Computed values

At the PBE level, Ba2AlVSe6 (space group P4/mmm) shows a net magnetization of 0.07 μ_B/atom.
At the PBE level, Ni7Au (space group P4/mmm) shows a net magnetization of 0.53 μ_B/atom.
According to revPBE, Ba2RuNbO6 (space group Fm-3m) has a net magnetization of 0.10 μ_B/atom.
According to PBEsol, TiHf2NbO8 (space group P2) (+1.5% uniaxial strain along [010]) has a net magnetization of 0.06 μ_B/atom.
At the PBE level, MnHgSe2 (space group R3m) (remark: not the ground state) shows a net magnetization of 1.25 μ_B/atom.
According to WC, Ba2CaOsO6 (space group Fm-3m) (remark: not the ground state) has a net magnetization of 0.15 μ_B/atom.
According to PBEsol, NdNi3C (space group Pm-3m) has a net magnetization of 0.48 μ_B/atom.
At the PBE level, Sc2OsCo2Ga10 (space group P4/mbm) shows a net magnetization of 0.00 μ_B/atom.